Computed values

According to optB86b-vdW, BaSrFeBiO<sub>6</sub> (space group F-43m) (remark: not the ground state; doubtful) has a DOS near E<sub>F</sub> (about ±0.2 eV) of 0.159 states/eV per atom and a spin polarization around the Fermi energy of -80.32 %.

According to DFT (PBE), ScMnNi4In2 (space group R-3m) (+1.5% biaxial strain in the (0001) plane, other dimensions held) has a DOS near E<sub>F</sub> (about ±0.2 eV) of 0.632 states/eV per atom, a spin polarization around the Fermi energy of -22.74 %, a highest spin magnetic moment among all atomic sites of 3.667 μ_B, a strain energy of 5.784 meV/atom and an average in-plane normal stress (+ tensile, − compressive) of 4.116 GPa.

According to DFT (PBE), bcc W has a DOS near E<sub>F</sub> (about ±0.2 eV) of 0.448 states/eV per atom and a ⟨v<sub>F</sub>⟩ of 8.329 10⁵ m/s.

According to DFT-LDA, CuCdSe<sub>2</sub> (space group R3m) has a DOS near E<sub>F</sub> (about ±0.2 eV) of 0.575 states/eV per atom and a ⟨v<sub>F</sub>⟩ of 4.053 10⁵ m/s.

At the DFT (PBEsol) level, Hf<sub>3</sub>TiVN<sub>5</sub> (space group Imm2) (remark: doubtful) shows a DOS near E<sub>F</sub> (about ±0.2 eV) of 0.542 states/eV per atom.

According to DFT (PBEsol), Si<sub>2</sub>HfMo<sub>2</sub>N<sub>5</sub> (space group R3m) (on the lattice of Si2VMo2N5) has a DOS near E<sub>F</sub> (about ±0.2 eV) of 0.306 states/eV per atom.

At the DFT (r2SCAN) level, TiReS<sub>4</sub> (space group P-6m2) shows a DOS near E<sub>F</sub> (about ±0.2 eV) of 0.477 states/eV per atom, a spin polarization around the Fermi energy of 63.68 % and a highest spin magnetic moment among all atomic sites of 0.547 μ_B.

According to optB88-vdW, Ti<sub>2</sub>SiCN<sub>2</sub> (space group P3m1) has a DOS near E<sub>F</sub> (about ±0.2 eV) of 0.216 states/eV per atom.

According to DFT (PBEsol), NbTaCSi (space group R3m) (on the lattice of HfTaCSi) has a DOS near E<sub>F</sub> (about ±0.2 eV) of 0.674 states/eV per atom and a ⟨v<sub>F</sub>⟩ of 4.993 10⁵ m/s.

At the DFT (PBE) level, Fe<sub>2</sub>PtNi<sub>5</sub> (space group Pmmm) shows a DOS near E<sub>F</sub> (about ±0.2 eV) of 0.802 states/eV per atom, a spin polarization around the Fermi energy of -56.44 % and a highest spin magnetic moment among all atomic sites of 2.985 μ_B.

According to DFT (r2SCAN), AgInO<sub>2</sub> (space group P3m1) (at 4 GPa) has a DOS near E<sub>F</sub> (about ±0.2 eV) of 0.316 states/eV per atom and a ⟨v<sub>F</sub>⟩ of 1.280 10⁵ m/s.

At the DFT (PBEsol) level, LaYTi<sub>2</sub>O<sub>6</sub> (space group P4/mmm) (at 3 GPa) shows a DOS near E<sub>F</sub> (about ±0.2 eV) of 0.384 states/eV per atom.

At the BLYP level, MgZr<sub>2</sub>N<sub>3</sub>Cl (space group P4/mmm) (remark: doubtful) shows a DOS near E<sub>F</sub> (about ±0.2 eV) of 0.126 states/eV per atom.

According to DFT (PBEsol), perovskite MgCNi<sub>3</sub> (at 3 GPa) has a DOS near E<sub>F</sub> (about ±0.2 eV) of 0.848 states/eV per atom.

At the revPBE+D3(BJ) level, AuAl (space group P2<sub>1</sub>/m) (remark: doubtful: it relaxed to a cell whose proportions differ from the given one's by over 8%) shows a DOS near E<sub>F</sub> (about ±0.2 eV) of 0.203 states/eV per atom.

According to TPSS, CrFePd<sub>6</sub> (space group I4mm) has a DOS near E<sub>F</sub> (about ±0.2 eV) of 0.888 states/eV per atom, a spin polarization around the Fermi energy of 15.57 % and a highest spin magnetic moment among all atomic sites of 3.203 μ_B.

At the rSCAN level, ordered W<sub>0.5</sub>Mo<sub>0.5</sub>Si<sub>2</sub> (space group Cmmm) (+3% biaxial strain in the (100) plane) shows a DOS near E<sub>F</sub> (about ±0.2 eV) of 0.078 states/eV per atom.

At the DFT-LDA level, Ba<sub>2</sub>GaFeO<sub>4</sub>F<sub>2</sub> (space group I4/mmm) (remark: doubtful) shows a DOS near E<sub>F</sub> (about ±0.2 eV) of 0.402 states/eV per atom.

According to DFT (PBE), antiperovskite La<sub>3</sub>AlC (-1.5% biaxial strain in the (001) plane) (remark: doubtful: the k-mesh, or the interpolation on it, may be too coarse) has a DOS near E<sub>F</sub> (about ±0.2 eV) of 0.774 states/eV per atom.

According to RPBE, ZrTiNbN3 (space group Imm2) (-0.8% biaxial strain in the (001) plane) has a DOS near E<sub>F</sub> (about ±0.2 eV) of 0.404 states/eV per atom, a strain energy of 1.967 meV/atom and an average in-plane normal stress (+ tensile, − compressive) of -3.961 GPa.

At the DFT-LDA level, hcp Cd (space group P63/mmc) shows a DOS near E<sub>F</sub> (about ±0.2 eV) of 0.208 states/eV per atom, a free-carrier plasma energy averaged over all directions of 8.265 eV, a Drude ħω_p (ab-plane component) of 7.907 eV, a free-carrier plasma energy in the c direction of 8.939 eV, a (ρλ)_avg over directions of 11.71 10⁻¹⁶ Ω m² and a ρ<sub>0λ</sub> within the basal plane of 12.37 10⁻¹⁶ Ω m².

According to DFT-LDA, Ce2RuBiO6 (space group P4/mmm) (remark: doubtful) has a DOS near E<sub>F</sub> (about ±0.2 eV) of 1.925 states/eV per atom, a spin polarization around the Fermi energy of 88.04 % and a highest spin magnetic moment among all atomic sites of 1.088 μ_B.

According to AM05, Ta<sub>2</sub>Cu (space group P4/mmm) has a DOS near E<sub>F</sub> (about ±0.2 eV) of 0.638 states/eV per atom and a ⟨v<sub>F</sub>⟩ of 4.385 10⁵ m/s.

At the DFT (PBEsol) level, Si<sub>2</sub>VMo<sub>2</sub>N<sub>5</sub> (space group R3m) (-1.5% uniaxial strain along [0001]) shows a DOS near E<sub>F</sub> (about ±0.2 eV) of 0.470 states/eV per atom, a strain energy of 3.628 meV/atom and a uniaxial tensile stress (negative in compression) of -8.725 GPa.